## cubic BAs (space group F-43m), in shear on (110) along [001], other stresses relaxed
DFT-PBEsol results
remark: not checked against measurements
shear strain (engineering) at peak stress: 24.5 %

## orthorhombic ZrSi2 (space group Cmcm), boron in an interstitial position, most stable site, B takes a site of Si and pushes that atom out, B next to 3 Si, host Si displaced off the lattice sites, B taken from α-rhombohedral B
DFT-r2SCAN results
remark: not checked against measurements
dissolution energy neglecting zero-point vibrations: 2.45 eV

## amorphous In-Ga mixed oxide with a molar In-to-Ga ratio of 3:1, O atom (bonded to 3 In; to 4 In without the defect; 3.32 Å from the defect) at interstitial H (charge -1; as a hydroxyl; nearest metals In at 2.5 Å, In at 2.5 Å, In at 2.8 Å, In at 3.0 Å and In at 3.3 Å)
LAK on r2SCAN geometries results
remark: such values missed their lab check; a learned potential made the glass; it may ionize in a larger cell; metals trap two of the electrons, and in HSE06 such forms are almost never as stable as charge +1; includes a lasting rearrangement of the glass; the sign means little, as η is near 1
oxygen-17 quadrupolar coupling C_Q: -2.58 MHz

## (01-12) GaF3 at the fivefold site, reaction Ga(OiPr)* + F* + iPrOH(g) → Ga(OiPr)2* + HF(g) at a top Ga atom (originally bonded to 5 F), 2.01 nm² cell
r2SCAN+rVV10 results
remark: not checked against measurements; a state may be metastable
reaction energy of the ligand uptake step: 0.39 eV

## diffusion of the pair of substitutional P and a vacancy on Al sites along the Σ3 (112)[1-10] symmetric tilt grain boundary in L12 Al3Sc
DFT-r2SCAN results
remark: not checked against measurements
E_segr vs the same defect in bulk Al3Sc (<0 = bound): -1.55 eV

## 4H-SiC (space group P63mc), oxygen in an interstitial position complexed with gallium substituting for silicon, 4H polytype, charge 0, spin 1/2, on the quasi-cubic site of Si, about Cs symmetry, nucleus: Ga with 3 C at 1.94 to 1.96 Å and 1 O at 2.01 Å, part of the defect, 2.45 Å from the atom with the most spin
r2SCAN on HSE06 geometries results
nuclear quadrupole coupling constant (NQCC) of gallium-69: 89.4 MHz
net unpaired spin inside the atomic Voronoi polyhedron: 0.006 electrons

## amorphous In-Ga mixed oxide with a molar In-to-Ga ratio of 1:1, Ga atom (bonded to 4 O; to 5 O without the defect; 2.36 Å from the defect) at an O vacancy with one H 3.0 Å away (charge +1; as H on metal; the missing O was bonded to 2 In and 2 Ga; the metals nearest to the vacant site are In at 2.2 Å, Ga at 2.4 Å, Ga at 2.4 Å, In at 2.8 Å and Ga at 3.4 Å)
DFT-r2SCAN results
remark: not checked against measurements; a learned potential made the glass; without the cell's charged background, about 0.2 eV higher per unit of positive charge; with the core hole its sign may differ
Ga 1s BE shift (initial state only) vs. mean Ga BE of the defect-free film: 0.14 eV
initial-state gallium 1s core-electron binding energy minus that of the same atom without the defect: 0.00 eV

## the gas-phase reaction Si(CH3)3(OCH3) + SiH3NHSiH3 → Si(CH3)3(N(SiH3)2) + CH3OH, second reactant: a molecular model of an imide bridge; surface modeled: silicon nitride
ωB97X-D3(BJ) results
ΔS_rxn at 298 K and 1 bar: -20.6 J/(mol K)

## (V_N + F) complex near the h-BN/monolayer-MoS2 interface, 1.8 Å into the h-BN from interface 1
r2SCAN+rVV10 results
remark: one site in one model; includes a wider rearrangement of the stack; not checked against measurements
ΔE_rxn for passivation against F2 molecules at a mid-gap E_F of monolayer MoS2 (negative exothermic): -3.80 eV
passivation reaction energy (negative if exothermic) from HF, releasing 1/2 H2 (Fermi level at mid-gap of monolayer MoS2): -0.99 eV

## Ir(111)-(2×2)-O (θ = 1/4, fcc sites), C atom (bonded to O and 3 C) of intact adsorbed tBuOH, coverage 0.98 per nm²
PBEsol ΔSCF on r2SCAN+rVV10 geometries results
remark: its lab check passed, but had no case like this
C 1s core-level binding energy (CLBE, Fermi-level reference, aligned to one measured peak): 286.30 eV

## reaction AlH(dmap)* → Al(dmap)* + H* on Al/Cu-terminated η2-CuAl(001) (axes b < c < a), dmap: 1-dimethylamino-2-propoxide
optB88-vdW//rev-vdW-DF2 results
remark: this method puts whole depositions too far uphill
energy change of the surface reaction, each species adsorbed on its own: 0.26 eV

## surface reaction CH3CH2I(ad) → CH2CH2I(ad) + H(ad) on ethylbenzene-modified Ru(0001) (1.3 molecules nm⁻²), 1.59 nm² cell, PhEt: ethylbenzene
harmonic transition-state theory on r2SCAN+rVV10//rev-vdW-DF2 results
remark: the same calculation in rev-vdW-DF2 missed its lab check on clean surfaces' barriers; may be too fast, as any rise to the separated fragments isn't counted; a reactant or product has no intact minimum; further bonds break past the saddle
log10(k_f/s⁻¹) at 200 °C: 12.1
log10(k_f/s⁻¹) at 300 °C: 12.2
log10(k_f/s⁻¹) at 400 °C: 12.4

## Ta segregant at the coincidence interface between Rh(111) and β-Si3N4(0001), one solute atom per 1.56 nm², matched at 25:3 surface cells, rotated by 30°, Si3N4 strained by 2% and 2%
DFT-r2SCAN results
remark: not checked against measurements; an idealized interface, with no sites tried inside the Si3N4
min E_seg vs. substitutional solute in bulk Rh (E_seg < 0: segregation favored): -0.55 eV

## zircon-type HfSiO4, oxygen vacancy defect complexed with silicon on the hafnium site, charge +1, spin 1/2, about Cs symmetry, nucleus: O with 1 Si at 1.63 Å and 2 Hf at 2.09 to 2.31 Å, 3.27 Å from the atom with the most spin, mean of 2 alike
DD-PBE0 on HSE06 geometries results
remark: this charge is never the stable one; the sign means little, as η is near 1
¹⁷O quadrupolar coupling constant C_Q: -2.93 MHz

## Si0.5Ge0.5(100)-(2×1), with one Cl on each dimer atom, N atom (in N2, which has no bond to the surface; bonded to N; one of 2 alike) of reacted N2O (split into N2 (with no bond to the surface) and O (on Si)), coverage 0.82 per nm²
PBEsol ΔSCF on r2SCAN+rVV10 geometries results
remark: one random arrangement of the alloy; other products may be lower; less sure, as electrons probably drifted into a level that the hole pulls down; a charge-transfer final state, so the main line may lie higher
BE(N 1s) relative to E_vac of the surface prior to adsorption (single-line experimental calibration): 406.80 eV

## CH3C(O)CHC(CH2)O adsorbed on Si-terminated PtSi(011) (axes b < a < c) carrying 15.8 preadsorbed Si per nm², 1.58 nm² cell
rev-vdW-DF2 results
remark: the surface itself rearranges; the layer rearranges into a higher form than its reference, and a lower one may exist; the search may have missed a lower arrangement of the layer
d(C_ads–Si_surf), shortest: 1.92 angstrom
d(O_ads–Si_surf), shortest: 1.69 angstrom
maximum C-C bond length within the adsorbate: 1.56 angstrom
longest C-O bond length in the adsorbate: 1.47 angstrom

## F in-diffusion at the Al-terminated (110) surface of γ-TiAl, indices of the four-atom cell, the most weakly bound atom of an adsorbed layer of 10.2 F atoms/nm² (7 per cell), with the others left on the surface, from its most stable site on the surface to that up to 2.15 Å deep
rev-vdW-DF2 results
remark: not checked against measurements; a lower route may have been missed
overall barrier height excluding zero-point energy: 2.41 eV

## reaction Ni(CH2CHCH2)(Cp)* → Ni(CH2CCH2)(Cp)* + H* on Ni-terminated δ-Ni2Si(100) (axes b < a < c)
harmonic transition-state theory on rev-vdW-DF2 results
remark: this method missed its lab check on barriers; an adsorbate's ring lies on the surface, and has nearly left its metal; the barrier may be too low, as DFT didn't follow the whole path; DFT didn't follow the whole path
log10(k_f/s⁻¹) at 200 °C: -1.0
log10(k_f/s⁻¹) at 300 °C: 1.5
log10(k_f/s⁻¹) at 400 °C: 3.3
log10 of the site-normalized backward rate constant in s⁻¹ at unit coverages, 300 °C: 3.4

## clean (101) face of TiO2 in the anatase structure, C atom (bonded to 3 H and C) of intact adsorbed EtOH, coverage 0.86 per nm²
PBEsol ΔSCF on r2SCAN+rVV10 geometries results
remark: not checked against measurements
C 1s binding energy shift referenced to gas-phase ethanol (C bonded to 3 H and C): -0.40 eV

## amorphous In-Ga-Zn oxide (In:Ga:Zn = 1:4:1), mean spectrum of 8 random O atoms, defect-free, quenched sample 2, 1 eV broadening, energy scale calibrated to ZnO's measured peak
LAK with a full core hole on r2SCAN geometries results
remark: such values missed their lab check; a learned potential made the glass
X-ray absorption onset E_onset at the O K edge (0.25 Mb criterion): 532.57 eV
center of gravity of the O K-edge absorption from 528 to 548 eV: 538.88 eV
energy of the sole O K-edge XANES peak: 535.0 eV

## SiF3CH3* → CH3* + SiF3* step on the Ni/Si-terminated NiSi(010) slab (bulk axes ordered b < a < c)
harmonic transition-state theory on RPBE//rev-vdW-DF2 results
remark: only an estimate, as no saddle converged; the reactant is unbound in this method, so this means little
log10(k_f/s⁻¹) at 200 °C: -4.5
log10(k_f/s⁻¹) at 300 °C: -1.8
log10(k_f/s⁻¹) at 400 °C: 0.1

## the aqueous cleavage of the Si-Si bond of Si(SiH3)2F-SiH3 (a cluster model of silicon) by OH⁻ with N(CH3)4⁺, 3 further explicit waters, etchant at 1 mol/L, its parts already together, associative path
ωB97M-V/C-PCM//B3LYP-D4 results
remark: this method missed its lab check
largest free energy barrier at 25 °C measured from the reactants or any preceding minimum: 19.1 kJ mol⁻¹
log10 of the reaction rate per bond in 1/s from the Eyring equation at 25 °C with the preassociated etchant complex at 1 M: 9.5

## bare amorphous InGaZnO4, one impact of a neutral 35 eV Ar atom, incident along the normal, aimed at a point 0.1 Å from the middle of the widest gap between the top atoms, on a line that passes 1.13 Å from O 1.8 Å below the top and 1.83 Å from Zn 2.4 Å below the top, slab at 0 K
RPBE molecular dynamics results
remark: not checked against measurements; one trajectory, not a mean; a learned potential made the glass
maximum depth d_max of Ar below the topmost host atom (negative above it): 6.75 angstrom
max. target-atom recoil energy: 6.30 eV

## C_O close to the interface of the a-SiO2/a-InGaZnO4 heterostructure, model no. 2, 3.4 Å into the amorphous InGaZnO4 from interface 2
DFT-HSE06 results
remark: one site in one model; shallow levels aren't counted; includes a wider rearrangement of the stack; its depth differs with its charge
stable charge state at the VBM of amorphous InGaZnO4: 6 e
equilibrium charge state at E_F = E_C in a-InGaZnO4: 4 e

## lone Ni adatom at a square-microfaceted A step on Au(111)
DFT-PBEsol results
remark: the same calculation in r2SCAN+rVV10 missed its lab check on barriers
upper-terrace diffusion barrier (hopping): 0.163 eV
diffusion barrier for hopping along the lower step edge: 0.764 eV
activation energy for hopping down over the step edge, starting at the upper edge: 0.620 eV
Ehrlich–Schwoebel barrier for hopping (step-descent saddle energy minus terrace saddle energy): 0.373 eV
downhill exchange barrier at the step, from the upper edge: 0.137 eV
Ehrlich-Schwoebel (ES) barrier, exchange mechanism, as descent saddle minus terrace saddle: -0.110 eV

## cubic In2O3, selenium substituting for oxygen, net spin 1 μB at charge +1 and 0 μB at charge 0
DFT-HSE06 results
remark: one charge is never the lowest (negative U); the host also self-traps holes; from an extrapolated curve; such barriers missed their lab check, and real ones can be far lower
classical hole-capture energy barrier from the crossing of the configuration-coordinate curves, initial charge 0: 0.11 eV

## Si3N4/Al0.25Ga0.75N system (polar Al0.25Ga0.75N orientations), Ga atom (bonded to 1 H at 1.92 Å and 4 N at 1.96 to 2.02 Å; bonded to the added H; 5.8 Å into the Al0.25Ga0.75N from the interface at the metal face (0001) of Al0.25Ga0.75N) at interstitial H (charge -1; 5.1 Å into the Al0.25Ga0.75N from the interface at the metal face (0001) of Al0.25Ga0.75N) in a stack
HSE06 ΔSCF results
remark: atoms' shifts narrowly missed their lab check; one small model of the interface
Ga 2p core-level shift relative to the mean binding energy inside defect-free Al0.25Ga0.75N: -0.67 eV

## amorphous La2Si2O7 network, reaction La-O + H2S → La-SH + H-O of one molecule with one La-O bond, at one 2.41 Å bond picked for a low transition state, with the attacked La bonded to 7 O, and the leaving O to 1 Si and 2 La at angles of 97° and 121° to the bond
PBE0-D3(BJ) on r2SCAN+rVV10 geometries results
remark: a learned potential made the glass; the attacked bond doesn't fully break
calculated E_g(Γ) at the transition state: 6.66 eV
calculated E_g(Γ) of the product cell: 6.23 eV

## amorphous GeSe, reaction Ge-Se + H2 → Ge-H + H-Se of one molecule with one Ge-Se bond, at one 2.38 Å bond picked as typical, with the attacked Ge bonded to 2 Se and 2 Ge, and the leaving Se to 2 Ge at an angle of 105° to the bond
transition-state theory on r2SCAN+rVV10 results
remark: not checked against measurements; a learned potential made the glass; other bonds change too; rough, as the saddle's unstable mode wasn't resolved; no tunnelling or back reaction
decadic logarithm of the kinetic prefactor in s⁻¹ with the zero-point vibrational term at 25 °C: 12.8
log10 of the reaction rate constant k in s⁻¹ at 400 °C, starting from the molecular precursor state beside the bond: 3.3
lg r at 400 °C (reaction frequency r per bond in s⁻¹, gas uptake equilibrated at 1 bar): -7.4
decadic logarithm of the kinetic prefactor in s⁻¹ with the zero-point vibrational term at 400 °C: 12.4
log10 of the reaction rate constant k in s⁻¹ at 900 °C, starting from the molecular precursor state beside the bond: 6.9
lg r at 900 °C (reaction frequency r per bond in s⁻¹, gas uptake equilibrated at 1 bar): -1.4

## ligand swap between SiH2(CH3)(N(CH3)2) and AlH3 in the gas phase, forming SiH3N(CH3)2 + AlH2(CH3)
ωB97M-V//ωB97X-D3(BJ) results
remark: not checked against measurements
activation enthalpy at 298 K relative to the separated reactants on the singlet surface: 55.9 kJ mol⁻¹

## gaseous AlMe(SiH3), name: methyl(silyl)aluminium
binary-encounter-Bethe (BEB) theory on G0W0 levels//ωB97X-D3(BJ) results
remark: not checked against measurements
electron-impact total ionization cross section (TICS) at 8 eV: 0.152 Å²
electron-impact total ionization cross section (TICS) at 10 eV: 0.669 Å²
electron-impact total ionization cross section (TICS) at 12 eV: 1.43 Å²
electron-impact total ionization cross section (TICS) at 15 eV: 3.34 Å²
electron-impact total ionization cross section (TICS) at 20 eV: 6.48 Å²
electron-impact total ionization cross section (TICS) at 30 eV: 10.2 Å²

## W on Si's site near the interface of pseudomorphic Si0.75Ge0.25 on Si(001), 2.0 Å into the Si from interface 1, at a site bonded to 4 Si
DFT-r2SCAN results
remark: one site in one model
Hubbard U of the defect level, U_eff, with q = -1 as the middle charge state: 0.20 eV